DFT results

## Pca2₁ HfO2 with 12.5% La on cation sites, compensated by vacancies on 3.12% of O sites, (001) film, -2% biaxial strain, one Hf28La4O62 SQS
r2SCAN+rVV10 results
remark: the polar phase is strongly distorted
mean polar displacement of the anions from their fluorite sites: 0.223 Å

## polar orthorhombic (Pca21) Hf0.5Zr0.5O2 with Sr on 3.12% of the cation sites and compensating vacancies on 1.56% of the O sites, (111) film at 0% biaxial strain, one quasi-random Zr16Hf15SrO63 cell
r2SCAN+rVV10 results
mean polar displacement of the anions from their fluorite sites: 0.280 Å